First-principles data

At the r2SCAN+rVV10 level, SrAgTe2Se4 [I-42m] shows a cell volume per atom of 26.8 Å³ per atom. According to HSE06, C7H12INO [P-1] has a calculated E_g (direct) of 4.57 eV, a calculated E_gap with SO coupling of 4.38 eV and a calculated min. direct gap (incl. SOC) of 4.38 eV. According to HSE06, C12H16N2O [P-1, No. 2] has a calculated E_g (direct) of 3.78 eV and a calculated E_gap with SO coupling of 3.75 eV. At the r²SCAN level, La2Cu3Ga4Al [P-4m2, No. 115] shows an unscreened Drude plasma frequency ħω_p of 4.75 eV, a lowest unscreened intraband plasma energy over electric-field directions of 3.75 eV, an energy of the lowest plasmon mode of 13.55 eV, a localized surface plasmon resonance quality factor −ε_1/ε_2 at 633 nm of 0.09, an opaque-surface solar absorptance α_sol of 41 % and a fraction of daylight transmitted by a 10-nm-thick film of 27 %. According to r²SCAN, MgRh2O4 [Pnma, No. 62] has a first-neighbor distance r(Rh–O) of 1.97 Å and a first-neighbor distance r(Mg–O) of 2.11 Å. According to r²SCAN, AgAuF7 [Pnma, No. 62] has a spacing between the uppermost valence band and the next one of like spin of 0.00 eV. At the r²SCAN level, Sr2Pt4Si3Sb [P-4m2] shows a per-atom electron population of the occupied Sb(5p) states of 3.5 and a mean energy of the filled antimony 5p states measured from the Fermi level of -4.28 eV. At the r²SCAN level, BaPd3Au2 [P6/mmm, No. 191] shows a reflectance at a wavelength of 450 nm of 55 %, a reflectance at a wavelength of 550 nm of 50 %, a reflectance at a wavelength of 633 nm of 53 % and a reflectance at a wavelength of 650 nm of 53 %. According to r²SCAN, Ir2Zn [C2/m] has a cell volume per atom of 14.0 Å³ per atom. At the r²SCAN level, aphthitalite (tripotassium sodium disulfate) shows an electric field gradient V_zz at Na of -0.039 ×10²¹ V/m², a Na quadrupolar asymmetry parameter η_Q of 0.00, a size of the Na NMR quadrupolar coupling C_Q of 0.099 MHz, a highest Na NQR frequency of 0.049 MHz, an electric field gradient V_zz at S of -1.52 ×10²¹ V/m² and a S quadrupolar asymmetry parameter η_Q of 0.00. According to r²SCAN, RbNa2NiO2 [I4/mmm] has an electric field gradient V_zz at Rb of -2.15 ×10²¹ V/m², a Rb quadrupolar asymmetry parameter η_Q of 0.37, a size of the Rb NMR quadrupolar coupling C_Q of 6.94 MHz, a highest Rb NQR frequency of 3.55 MHz, an electric field gradient V_zz at Na of 2.44 ×10²¹ V/m² and a Na quadrupolar asymmetry parameter η_Q of 0.22. At the r²SCAN level, Ca2Mg4Zn [R-3m, No. 166] shows a (ρλ)_max (worst transport axis) of 19.4 ×10⁻¹⁶ Ω m². According to r²SCAN, the 197Au Mössbauer spectrum of AuCr4Se8 [F-43m] has an Au quadrupole splitting of 0.00 mm/s. At the r²SCAN level, YGa2Al2 [I4/mmm, No. 139] shows a density of states at the Fermi energy of 0.41 per eV per atom. At the r2SCAN+rVV10 level, Pt2SbS6 [C2/m] shows an average Bader volume of Pt of 15.7 Å3, an average Bader volume of Sb of 17.2 Å3 and an average Bader volume of S of 23.0 Å3. According to r2SCAN+U+rVV10, LiIn2CrBr6 [P2_1/c, No. 14] has an electric field gradient V_zz at Li of 0.027 ×10²¹ V/m², a Li quadrupolar asymmetry parameter η_Q of 0.21, a size of the Li NMR quadrupolar coupling C_Q of 0.026 MHz, a highest Li NQR frequency of 0.013 MHz, an electric field gradient V_zz at In of 1.87 ×10²¹ V/m² and an In quadrupolar asymmetry parameter η_Q of 0.65. According to r²SCAN, AgAuSn4 [I-4m2] has a 4d-projected local density of states at the Fermi level per eV per silver atom of 0.062, a 5d-projected local density of states at the Fermi level per eV per gold atom of 0.089, a 5s-projected local density of states at the Fermi level per eV per tin atom of 0.069 and a 5p-projected local density of states at the Fermi level per eV per tin atom of 0.49. At the r²SCAN level, Yb5Cu2Cd [I4/mcm, No. 140] shows a rigidity modulus of 17.9 GPa, a modulus of elasticity of 46.6 GPa, a transverse contraction ratio of 0.30, a calculated density of 8.87 g/cm3, an incompressibility K of 38.4 GPa and an elastic anisotropy (universal index) of 0.36. As measured, Rb2CrO4 (Pnma) has a refractive index of 1.71 (orthorhombic, at 589 nm). At the r2SCAN shifted to the HSE06 gap level, rubidium chromate [Pnma, No. 62] shows a long-wavelength refractive index of 1.81, an ε_inf of 3.28, an index of refraction n for 589 nm light of 1.86, a long-wavelength Δn of 0.013, a birefringence at a wavelength of 589 nm of 0.014 and a V_d of 22. At the r²SCAN level, CuCrSnS4 [Imma, No. 74] shows a modulus of the Cr atomic spin moment with SO coupling of 2.76 Bohr magnetons. At the r²SCAN level, Y2Hf2O5Se2 [I4/mmm, No. 139] shows a hole effective mass in the ab plane of 0.49 m_0. At the r2SCAN+U level, Li2NpSnCl8 [P-1, No. 2] shows an electric field gradient V_zz at Li of 0.075 ×10²¹ V/m², a Li quadrupolar asymmetry parameter η_Q of 0.21, a size of the Li NMR quadrupolar coupling C_Q of 0.073 MHz, a highest Li NQR frequency of 0.037 MHz, an electric field gradient V_zz at Sn of -9.25 ×10²¹ V/m² and a Sn quadrupolar asymmetry parameter η_Q of 0.75. According to r²SCAN, MnCu4Zn7 [P-1] has an average Bader charge of Mn of 0.51 e, an average Bader charge of Cu of -0.20 e and an average Bader charge of Zn of 0.04 e. According to r2SCAN+rVV10, K6PuBr8 [R-3, No. 148] has an electron DOS mass m_de of 0.23 m_0, a 300 K effective density of conduction-band states N_C of 2.8e+18 cm^-3, a ΔE to next CB (same spin) of 0.43 eV, a separation between the spin-up and spin-down conduction band minima of 0.12 eV, a hole density-of-states effective mass of 26 m_0 and an effective density of states in the valence band at 300 K of 3.2e+21 cm^-3.